HSE06 run on SrGeVO5 (space group C2/c) finished: computed minimum vertical gap between the valence and conduction bands = 2.37 eV